DFT results

| formula | case | theory | remark | result |
|---|---|---|---|---|
| reaction Ru(cymene)(chd)* → Ru(chd)* + cymene* on Ru(0001) precovered with 5.0 H per nm² | 1.59 nm² cell, chd: 1,3-cyclohexadiene, cymene: p-cymene | rev-vdW-DF2 | this method missed its lab check on clean surfaces' barriers; the search may have missed a lower arrangement of the layer; any barrier to entering the layer is left out; DFT didn't follow the whole path | transition-state energy referenced to the vapour-phase reactant -0.67 eV |
| the reaction MoCl4* → MoCl3* + Cl* on Mo(321) precovered with 5.4 Al per nm² | 1.11 nm² cell | rev-vdW-DF2 | this method missed its lab check on clean surfaces' barriers | transition-state energy referenced to the vapour-phase reactant -4.52 eV; transition-state destabilisation relative to the clean surface, both energies referenced to the gas (positive = less stable) 1.38 eV |